Computed values

At the optB88-vdW level, AgAuZn2 (space group Fm-3m, cubic) (on the lattice of ScAgZn2) shows a mean density of states in a window of roughly ±0.2 eV centred on E_F of 0.244 states/eV per atom and a Fermi velocity averaged over the Fermi surface of 14.35 10⁵ m/s. At the HSE12 level, AuNiSrZn (space group R3m, rhombohedral) shows a mean density of states in a window of roughly ±0.2 eV centred on E_F of 0.338 states/eV per atom and a Fermi velocity averaged over the Fermi surface of 7.552 10⁵ m/s. At the TASK level, TiBC (space group P63/mmc) (on the lattice of ScBC) shows a mean density of states in a window of roughly ±0.2 eV centred on E_F of 0.522 states/eV per atom. At the DFT-PBEsol level, La2NiPtZn4 (space group Amm2, orthorhombic) shows a mean density of states in a window of roughly ±0.2 eV centred on E_F of 0.468 states/eV per atom, a Hill-averaged shear modulus G_H of 29.03 GPa, an isotropic Young's modulus in the Voigt–Reuss–Hill (VRH) scheme of 78.08 GPa, a ν (Hill average) of 0.345, a polycrystalline longitudinal sound velocity of 3.733 km s⁻¹ and a S-wave velocity of the polycrystalline material of 1.817 km s⁻¹. At the DFT (LDA) level, BiO2Y2 (space group I4/mmm, tetragonal) (+2.4% biaxial strain in the (100) plane) shows a mean density of states in a window of roughly ±0.2 eV centred on E_F of 0.121 states/eV per atom and a mean in-plane stress (negative in compression) of 2.734 GPa. At the BLYP level, CuIrLa (space group Imma, orthorhombic) shows a mean density of states in a window of roughly ±0.2 eV centred on E_F of 0.481 states/eV per atom. At the SOGGA11 level, AgCuGa2La (space group I-4m2, tetragonal) (on the lattice of MgLaCuGa2) shows a mean density of states in a window of roughly ±0.2 eV centred on E_F of 0.768 states/eV per atom. At the DFT-r2SCAN level, CaAuLi (space group Imm2) shows a mean density of states in a window of roughly ±0.2 eV centred on E_F of 0.457 states/eV per atom. According to DFT-PBEsol, AlMo2Rh (space group P4/mmm, tetragonal) has a mean density of states in a window of roughly ±0.2 eV centred on E_F of 0.576 states/eV per atom and a Fermi velocity averaged over the Fermi surface of 3.591 10⁵ m/s. At the AM05 level, SnTe3 (space group P4/mmm, tetragonal) (remark: doubtful: the k-mesh, or the interpolation on it, may be too coarse) shows a mean density of states in a window of roughly ±0.2 eV centred on E_F of 0.483 states/eV per atom and a Fermi velocity averaged over the Fermi surface of 10.01 10⁵ m/s. According to optB88-vdW, Ba3GeN (space group Pm-3m) has a mean density of states in a window of roughly ±0.2 eV centred on E_F of 1.397 states/eV per atom. According to r2SCAN+SOC, AlSiTi6 (space group P-6m2, hexagonal) has a mean density of states in a window of roughly ±0.2 eV centred on E_F of 0.662 states/eV per atom. At the optB88-vdW level, S5Sn4 (space group I4/m, tetragonal) shows a mean density of states in a window of roughly ±0.2 eV centred on E_F of 0.460 states/eV per atom. At the HISS level, Ge2LaRu2 (space group I4/mmm, tetragonal) shows a mean density of states in a window of roughly ±0.2 eV centred on E_F of 0.315 states/eV per atom. At the WC level, Zr6HfAl (space group P-6m2) shows a mean density of states in a window of roughly ±0.2 eV centred on E_F of 0.836 states/eV per atom. According to DFT-HSE06, BRh6Ti2 (space group Fm-3m, cubic) has a mean density of states in a window of roughly ±0.2 eV centred on E_F of 0.433 states/eV per atom. According to DFT-PBEsol, CSi2Sn5 (space group P3m1, trigonal) (at 4 GPa) has a mean density of states in a window of roughly ±0.2 eV centred on E_F of 0.283 states/eV per atom. At the rev-vdW-DF2 level, C49 HfSi2 (space group Cmcm) (+1% biaxial strain in the (010) plane) shows a mean density of states in a window of roughly ±0.2 eV centred on E_F of 0.259 states/eV per atom. At the DFT-HSE06 level, Ge2HgPdY (space group I-4m2, tetragonal) (on the lattice of YPdZnGe2) shows a mean density of states in a window of roughly ±0.2 eV centred on E_F of 0.164 states/eV per atom. At the DFT-PBEsol level, Co2FeNiZr2 (space group C2/m, monoclinic) (on the lattice of Zr2Co2NiPd) shows a mean density of states in a window of roughly ±0.2 eV centred on E_F of 0.980 states/eV per atom, a spin polarization ratio near the Fermi energy of -26.36 % and a largest atomic spin magnetic moment of 1.717 Bohr magnetons. At the DFT-PBEsol level, In4N3P (space group P3m1, trigonal) shows a mean density of states in a window of roughly ±0.2 eV centred on E_F of 0.108 states/eV per atom. At the DFT-HSE06 level, Mo3Si2 (space group P4/mbm) shows a mean density of states in a window of roughly ±0.2 eV centred on E_F of 0.432 states/eV per atom. At the DFT (LDA) level, Ni2TaTi3 (space group Fmm2, orthorhombic) shows a mean density of states in a window of roughly ±0.2 eV centred on E_F of 1.145 states/eV per atom. According to PBEsol+SOC, HfMgPtZn (space group F-43m, cubic) (at 5 GPa) has a mean density of states in a window of roughly ±0.2 eV centred on E_F of 0.423 states/eV per atom and a Fermi velocity averaged over the Fermi surface of 3.898 10⁵ m/s. At the DFT (LDA) level, Ag2Al3Ga3 (space group R32, rhombohedral) shows a mean density of states in a window of roughly ±0.2 eV centred on E_F of 0.329 states/eV per atom. According to DFT-r2SCAN, Nb (space group Cccm, orthorhombic) has a mean density of states in a window of roughly ±0.2 eV centred on E_F of 1.006 states/eV per atom. At the DFT-HSE06 level, Mg2Hf2Pd (space group I4/mmm) shows a mean density of states in a window of roughly ±0.2 eV centred on E_F of 0.870 states/eV per atom, a single-crystal elastic constant C13 of 62.02 GPa, a single-crystal elastic constant C33 of 86.36 GPa and a single-crystal elastic constant C44 of 52.63 GPa. According to DFT-PBEsol, Sc2PtGa3 (space group P3m1) has a mean density of states in a window of roughly ±0.2 eV centred on E_F of 0.564 states/eV per atom, a Hill-averaged shear modulus G_H of 46.62 GPa, an isotropic Young's modulus in the Voigt–Reuss–Hill (VRH) scheme of 120.7 GPa, a single-crystal elastic constant C11 of 195.0 GPa, a single-crystal elastic constant C12 of 99.99 GPa and a single-crystal elastic constant C13 of 72.95 GPa. At the OFR2 level, MoNi5 (space group Cmmm, orthorhombic) shows a mean density of states in a window of roughly ±0.2 eV centred on E_F of 0.915 states/eV per atom. At the rSCAN level, RuTa2W (space group Fm-3m, cubic) (remark: doubtful) shows a mean density of states in a window of roughly ±0.2 eV centred on E_F of 0.377 states/eV per atom and a Fermi velocity averaged over the Fermi surface of 3.256 10⁵ m/s. At the DFT-PBEsol level, Bi2CaIn4 (space group C2/m, monoclinic) shows a mean density of states in a window of roughly ±0.2 eV centred on E_F of 0.486 states/eV per atom, a Hill-averaged shear modulus G_H of 11.29 GPa, an isotropic Young's modulus in the Voigt–Reuss–Hill (VRH) scheme of 31.19 GPa, a ν (Hill average) of 0.381, a polycrystalline longitudinal sound velocity of 2.717 km s⁻¹ and a S-wave velocity of the polycrystalline material of 1.190 km s⁻¹. According to r2SCAN+SOC, HfZrIn (space group P4/nmm) (-3.6% biaxial strain in the (110) plane, other dimensions held) has a mean density of states in a window of roughly ±0.2 eV centred on E_F of 0.781 states/eV per atom.